Computed values

* Al(CH3)2* + MoOCl4* → Al(CH3)2Cl* + MoOCl3* on Mo(110): RPBE//rev-vdW-DF2 (remark: the path may rise further; only an estimate, as no saddle converged; further bonds break past the saddle) ETS − EIS, with the reactants adsorbed separately as the initial state 0.66 eV
* N_i in the W(110)/a-SiO2/W(110) stack with 1.8 excess O per nm², N = 8.8×10¹³ cm⁻², 1.3 Å from the electrode's outermost plane at interface 1: LAK (remark: one site in one model; only its sign was checked against measurements) change in electron barrier height, ΔΦB,n (positive = higher EWF) 0.15 eV
* wurtzite AlN:Mg,Zr (25 cation% Mg, 25 cation% Zr, dopants filling adjacent basal cation planes sequentially), no external stress, supercell composition Al24Mg12Zr12N48: r²SCAN+rVV10 (remark: this method missed its lab check) electromechanical coupling factor kt² 9.3 %
* Si (Fd-3m) with Pb on 3.12% of the Si sites (1.5×10²¹ cm⁻³), periodic array of neutral dopants, at the undoped r2SCAN lattice, no spin-orbit coupling: TASK on r²SCAN geometries (remark: not checked against measurements) cell volume times rms matrix element of the dopant potential between conduction states separated by 1.15 Å⁻¹ and lying 0.13 eV from the band edge 39 eV Å³